Computed values

| compound | method | remark | thermochemical threshold energy at 0 K [eV] |
|---|---|---|---|
| dissociative electron attachment to gas-phase TaO2H yielding O⁻ and Ta(O)H | CCSD(T)//ωB97X-D3(BJ) | not checked against measurements; a ground state's spin is unsure | 5.92 |